DFT results

gas-phase reaction NbCl5(PMe3) → NbCl5 + PMe3 / a collision-limit estimate on r2SCAN-D4//PBE0-D3(BJ) (remark: not checked against measurements) / log10 k∞ (s⁻¹), upper bound, 200 °C 4.6 / log10 k∞ (s⁻¹), upper bound, 300 °C 6.9 / log10 k∞ (s⁻¹), upper bound, 400 °C 8.6
cyclo[CH2CH2CH2CH2CH2CH2] adsorbed on Si-terminated Mo5Si3(110) / rev-vdW-DF2 / carbon–carbon bond length in the adsorbate 1.53 Å
gaseous SiHMe⁺, doublet, cation of: hydrido(methyl)silicon / ωB97X-D3(BJ) / distance from the silicon centre to a ligand hydrogen atom 1.490 Å / R_Si–C 1.825 Å / bond angle ∠(C–Si–H) 119 °
CHCHCHCHCC(ads) → CHCCHCHCC(ads) + H(ads) on the Mo(110) surface / harmonic transition-state theory on r2SCAN+rVV10//rev-vdW-DF2 (remark: the same calculation in rev-vdW-DF2 missed its lab check on barriers) / log10 of the forward rate constant in s⁻¹ at 200 °C 11.6 / log10 of the forward rate constant in s⁻¹ at 300 °C 11.9 / log10 of the forward rate constant in s⁻¹ at 400 °C 12.1 / log10 of the reverse reaction rate per site in s⁻¹ at unit coverages and 300 °C 2.7
amorphous InGaZnO₄ (a-InGaZnO₄), O atom (of a hydroxyl; neighbours Zn at 1.99 Å (which has 4 O), Zn at 2.00 Å (4 O), In at 2.32 Å (4 O); H at 0.972 Å; 0.97 Å from the defect) at interstitial H (charge -1; as a hydroxyl; nearest metals Zn at 2.3 Å, Zn at 2.5 Å, Zn at 2.6 Å, In at 2.7 Å and Ga at 3.3 Å) / HSE06 ΔSCF on r2SCAN geometries (remark: a learned potential made the glass; it may ionize in a larger cell; metals trap two of the electrons, and in HSE06 such forms are almost never as stable as charge +1; without the cell's charged background, about 0.2 eV higher per unit of positive charge) / O 1s core-level shift (CLS) from the mean O binding energy in the pristine film 0.92 eV
acac loss from adsorbed AlH(acac), giving AlH* + acac*, on Ir(111), acac: acetylacetonate / harmonic transition-state theory on RPBE//rev-vdW-DF2 (remark: the barrier may be far too high, as the path may not begin at the reactant's lowest pose; DFT didn't follow the whole path) / log10 of the forward rate constant in s⁻¹ at 200 °C -16.2 / log10 of the forward rate constant in s⁻¹ at 300 °C -11.2 / log10 of the forward rate constant in s⁻¹ at 400 °C -7.6 / log10 of the reverse reaction rate per site in s⁻¹ at unit coverages and 300 °C 10.5
the gas-phase dissociative ionization e⁻ + BH2Ph → BH2⁺ + Ph + 2 e⁻ / CCSD(T)//ωB97X-D3(BJ) (remark: not checked against measurements) / thermochemical reaction threshold ΔE(0 K) 13.35 eV
wurtzite GaN with 12.5% Zn and 4.17% Mo on the cation sublattice, fully relaxed, single Ga₄₀Zn₆Mo₂N₄₈ SQS / DFT-PBEsol (remark: not checked against measurements; the gap is narrow, which makes responses unsure) / static relative permittivity εr normal to c at constant strain 12.07 / ε33^S (static) 14.29
the gas-phase abstraction WOCl4 + SiH3 → WOCl3 + SiH3Cl / PBE0-D3(BJ)//ωB97X-D3(BJ) (remark: the same calculation in ωB97M-V missed its lab check on transition metals' reaction enthalpies; strong spin-orbit coupling is left out) / ΔrH(298 K) -160.7 kJ/mol
amorphous SiO₂ with a surface OH concentration of 4.1 per nm², reaction O-H* + Si(nPr)Cl3 → O-SiCl3* + C3H8 (first ligand exchange), 1.45 nm² slab cell / ωB97M-V//r2SCAN+rVV10 with a CCSD(T) cluster correction (remark: r2SCAN+rVV10 missed its lab check on barriers; one patch of a glass that a learned potential made) / surface reaction barrier from the adsorbed reactant, E_act 2.31 eV / transition-state energy relative to the separated reactants 1.45 eV / reverse reaction barrier relative to the adsorbed product state 3.26 eV / overall reaction barrier, maximum energy rise from any state to a subsequent state, including product desorption 2.31 eV
pristine monoclinic HfO₂(1̄11) slab after swapping 1.5 O atoms per nm² for 2 Cl atoms each, reaction O(surface) + 2 HCl(g) → 2 Cl(surface) + H2O(g), lateral cell area of 1.31 nm² / r2SCAN+rVV10 (remark: not checked against measurements) / mean reaction energy between zero coverage and this coverage -2.33 eV / average ΔE of reaction over the coverage range from 0.8 per nm² to the present coverage -2.24 eV
In-doped layered hexagonal AlN (33.3% of cation sites, layers held flat), pinned to the wurtzite polymorph's (0001) surface mesh, biaxial in-plane strain of +2%, cation disorder from a single Al₃₂In₁₆N₄₈ SQS / DFT (LDA) (remark: not checked against measurements) / unit-cell dimension a 3.284 Å / c-axis lattice constant 4.684 Å
the aqueous cleavage of the Ga-N bond of GaCl2(H2O)-NH2 (a cluster model of GaN) by HCl, 3 further explicit waters, etchant at 1 mol/L, its parts already together, a path on which the metal first binds the new group / ωB97M-V/C-PCM//B3LYP-D4 (remark: this method missed its lab check; the metal has fewer neighbors than in many solids, so may react far more easily than its film; the metal may hold too few waters; ωB97M-V's barriers on metals are below measured ones) / Gibbs free energy of activation ΔG‡ at 25 °C for the greatest climb from the reactants or any previously reached minimum 50.3 kJ/mol / log₁₀(k_TST/s⁻¹) per bond (25 °C, [preassociated etchant] = 1 M) 4.0
the reaction CH2N* → CH2* + N* on Al/Co-terminated CoAl(110) / optB88-vdW//rev-vdW-DF2 (remark: not checked against measurements) / ΔE of reaction with adsorbates at infinite separation 0.41 eV
gaseous Ge(O)Me, name: methyloxogermanium / binary-encounter-Bethe (BEB) theory on Hartree-Fock orbitals with an ωB97M-V threshold (remark: not checked against measurements; its ionization threshold is unsure) / maximum total EI cross section 7.40 Å² / peak position of the electron-impact ionization cross section 72 eV
Cl-exchanged Si(110):H (one H per top Si atom) with 9.6 H per nm² converted to Cl, removal of one surface atom as SiCl2(g), lateral cell area of 1.25 nm² / rev-vdW-DF2//r2SCAN+rVV10 (remark: not checked against measurements; an upper bound) / E_removal (easiest site found, any ligands from the surface) 2.68 eV